Computed values

formula; case; method; remark; mean Cl-Si ICOHP for added Cl bonded to 1 Si [eV]; ICOBI bond index of the Cl–Si bonds, averaged over added Cl with Si coordination number 1
Si(110):H (one H per top Si atom) after 0.8 nm⁻² of the H is displaced by Cl; 1.25 nm² surface cell; r2SCAN+rVV10; from a provisional projection; -6.68; 0.85